Computed values

Task: estimate the r²SCAN result for the (11-21) surface of MnNiP in P-62m.
Answer: adsorption energy of intact NH3 (r²SCAN) -1.08 eV

Q: What does r2SCANh give for CaZn2As2 in P-3m1?
A: The formation energy from the elements is -0.84 eV per atom.

Q: What does r²SCAN give for Bi5Ti2O12 in C2/m?
A: The formation energy from the elements is -1.87 eV per atom.

Task: estimate the r²SCAN result for the (110) facet of Ta3MnPt12 in Im-3m.
Answer: surface energy σ 2.15 J/m2

Task: estimate the r²SCAN result for Fe3Co4Ge in P4/nmm.
Answer: formation energy from the elements -0.21 eV per atom

Task: estimate the r²SCAN result for SrBi2Te4 in Pnma.
Answer: bulk modulus 37 GPa

Q: What does band alignment (HSE06, as a correction to r2SCAN+rVV10) give for the (100) facet of Sc4O4Se3 in Amm2 (remark: a learned potential puts a cut that couldn't be used 0.12 J/m² lower; the crystal distorts in a learned potential)?
A: The HSE06 min(CBO, VBO) vs. InP is -0.23 eV, the HSE06 valence band offset (hole barrier) from InP at the most stable surface is -0.23 eV and the ΔEc relative to InP (HSE06, most stable surface) is 0.18 eV.

Task: estimate the HSE06 result for Sb2O2S in Pnnm.
Answer: magnetization M 0.00 μB per atom